Computed values

Q: What does r2SCAN give for Cs₃KGe (#217) (wavelength: 555, thickness: 200)?
A: The minimum plasma frequency over polarization directions is 1.54 eV, the plasma frequency anisotropy ω_p,mid/ω_p,max along the principal axes is 1, the width of the transparency window above the lowest plasmon is 0.00 eV, the spectral reflectance at 555 nm is 18 %, the −Re(ε)/Im(ε) at a wavelength of 555 nm is 0.00 and the lightness L* is 48.

Q: What does r2SCAN give for CaAlZr₆N₈ (#160)?
A: The minimum plasma frequency over polarization directions is 0.10 eV, the plasma frequency anisotropy ω_p,mid/ω_p,max along the principal axes is 1, the α_sol (flat surface) is 23 %, the light transmittance τ_v of a layer of thickness 10 nm under daylight illumination is 86 %, the −Re(ε)/Im(ε) at a wavelength of 800 nm is 9.22 and the spectral reflectance at 800 nm is 95 %.

Task: estimate the PBEsol result for Co3GeSi5 (P3m1) (wavelength: 555, thickness: 10).
Answer: minimum plasma frequency over polarization directions 5.55 eV, plasma frequency anisotropy ω_p,mid/ω_p,max along the principal axes 1, spectral reflectance at 555 nm 34 %, −Re(ε)/Im(ε) at a wavelength of 555 nm 0.00, lightness L* 65 and color coordinate a* -1

Q: What does r2SCAN give for MnCd2In4Pb2 (C2/m) (wavelength: 633, thickness: 10)?
A: The minimum plasma frequency over polarization directions is 4.57 eV, the plasma frequency anisotropy ω_p,mid/ω_p,max along the principal axes is 0.95, the spectral reflectance at 633 nm is 79 %, the −Re(ε)/Im(ε) at a wavelength of 633 nm is 1.14, the lightness L* is 91 and the color coordinate a* is 1.

Task: estimate the r2SCAN result for CaHfZrN₃ (#156).
Answer: minimum plasma frequency over polarization directions 1.22 eV, plasma frequency anisotropy ω_p,mid/ω_p,max along the principal axes 1, α_sol (flat surface) 49 %, light transmittance τ_v of a layer of thickness 200 nm under daylight illumination 6 %, −Re(ε)/Im(ε) at a wavelength of 555 nm 0.00 and spectral reflectance at 555 nm 15 %

Q: What does r2SCAN give for Na₃CaSi₈ (#164)?
A: The minimum plasma frequency over polarization directions is 3.29 eV, the plasma frequency anisotropy ω_p,mid/ω_p,max along the principal axes is 1, the α_sol (flat surface) is 63 %, the light transmittance τ_v of a layer of thickness 10 nm under daylight illumination is 60 %, the −Re(ε)/Im(ε) at a wavelength of 633 nm is 0.00 and the spectral reflectance at 633 nm is 24 %.

Q: What does PBEsol give for MgTi₂WN₄ (#194) (wavelength: 633, thickness: 10)?
A: The minimum plasma frequency over polarization directions is 3.33 eV, the plasma frequency anisotropy ω_p,mid/ω_p,max along the principal axes is 1, the spectral reflectance at 633 nm is 37 %, the −Re(ε)/Im(ε) at a wavelength of 633 nm is 0.00, the lightness L* is 61 and the color coordinate a* is 8.

Q: What does r2SCAN give for C₂₀H₅₆Br (#5) (wavelength: 633, thickness: 10)?
A: The minimum plasma frequency over polarization directions is 0.00 eV, the plasma frequency anisotropy ω_p,mid/ω_p,max along the principal axes is 0.55, the width of the transparency window above the lowest plasmon is 7.80 eV, the spectral reflectance at 633 nm is 18 %, the −Re(ε)/Im(ε) at a wavelength of 633 nm is 0.00 and the lightness L* is 36.

Q: What does r2SCAN give for Ta₅AlGe₂ (#140) (wavelength: 1240, thickness: 10)?
A: The minimum plasma frequency over polarization directions is 2.40 eV, the plasma frequency anisotropy ω_p,mid/ω_p,max along the principal axes is 0.92, the spectral reflectance at 1240 nm is 63 %, the −Re(ε)/Im(ε) at a wavelength of 1240 nm is 0.00, the lightness L* is 76 and the color coordinate a* is -1.

Task: estimate the r2SCAN result for Zr5N6 (C2/m).
Answer: minimum plasma frequency over polarization directions 4.11 eV, plasma frequency anisotropy ω_p,mid/ω_p,max along the principal axes 0.89, α_sol (flat surface) 54 %, light transmittance τ_v of a layer of thickness 200 nm under daylight illumination 11 %, −Re(ε)/Im(ε) at a wavelength of 555 nm 0.00 and spectral reflectance at 555 nm 14 %

Q: What does r2SCAN give for Ni₂Rh₂Ir (#12) (wavelength: 633, thickness: 10)?
A: The minimum plasma frequency over polarization directions is 4.52 eV, the plasma frequency anisotropy ω_p,mid/ω_p,max along the principal axes is 0.91, the spectral reflectance at 633 nm is 79 %, the −Re(ε)/Im(ε) at a wavelength of 633 nm is 0.83, the lightness L* is 91 and the color coordinate a* is 0.00.

Q: What does r2SCAN give for NaBi3 (P4/mmm)?
A: The minimum plasma frequency over polarization directions is 4.90 eV, the plasma frequency anisotropy ω_p,mid/ω_p,max along the principal axes is 1, the α_sol (flat surface) is 12 %, the light transmittance τ_v of a layer of thickness 10 nm under daylight illumination is 26 %, the −Re(ε)/Im(ε) at a wavelength of 633 nm is 2.15 and the spectral reflectance at 633 nm is 91 %.